Calculations on the (100) surface of matlockite-type SrFBr (P4/nmm) (10.4 Å film) with GGA-PBEsol yield a valence band maximum below the vacuum level of 5.82 eV.
With r²SCAN, we obtain for the neutral Ag vacancy (site 3 of 6) in Ag10 P1 S8 Sb1 (Cm, monoclinic) (40-atom supercell, referenced to the pure elements) an energy of formation of 0.50 eV.
Calculations on Fe2 Ni1 Pt1 (Pmmm, orthorhombic) with GGA-PBE yield a near-Fermi-level density of states (DOS, window half-width ≈ 0.2 eV) of 0.649 states/eV per atom, a mean Fermi velocity ⟨vF⟩ of 4.145 10⁵ m/s, an electron spin polarization in an energy window around EF of -50.76 % and a highest spin moment of any atom of 2.821 μ_B.
With GGA-PBE, we obtain for a (001) slab of stishovite (SiO2) (P42/mnm, tetragonal) (8.1 Å slab) a nearest-neighbor distance averaged over all atoms of 1.705 Å, an extent of the slab's atomic coordinates along the surface normal of 7.018 Å and a closest atom–atom distance of 1.669 Å.
With GGA-PBE, we obtain for a (010) slab of Ga8 Pt1 Zn1 (C222, orthorhombic) (17.3 Å slab) a specific surface energy of 0.58 J/m².
Calculations on a (110) slab of B2 Sc1 Ta1 (Pmn21, orthorhombic) (8.4 Å slab) with GGA-PBE (remark: doubtful: it includes the strain energy of another functional's geometry) yield a specific surface energy of 2.61 J/m².
Calculations on a neutral Nb vacancy (next to 4 C and 2 N) in Nb2CN (Pmm2) (32-atom cell) with AM05 yield a near-Fermi-level density of states (DOS, window half-width ≈ 0.4 eV) of 0.453 states/eV per atom.
With GGA-PBE, we obtain for the (010) surface of MgLa2TiO6 (P21/c) (8.4 Å film) a valence band maximum below the vacuum level of 5.83 eV.
With PBE+D3(BJ), we obtain for a two-dimensional crystal of Pb1 Te2 Zn1 (P63mc, hexagonal) (1L) a cleavage energy Ecl of 0.33 J/m².
Calculations on Ga substituting for Zn (6-fold site) in AgZn2 (P63/mmc) (12.5% Ga) with r²SCAN+rVV10 (remark: doubtful: the k-mesh, or the interpolation on it, may be too coarse) yield a near-Fermi-level density of states (DOS, window half-width ≈ 0.4 eV) of 0.178 states/eV per atom.
With r²SCAN, we obtain for Ag replacing Cd in ordered CdAs0.5P1.5 (C2, monoclinic) (1/8 substitution) a substitution energy of 1.17 eV.
Calculations on a neutral Al antisite on the In site (site 2 of 3) in Al2 Ga1 In3 N6 (P3m1, trigonal) (36-atom supercell, referenced to the pure elements) with SevenNet-l3i5 (machine-learned potential) yield an energy of formation of -3.18 eV.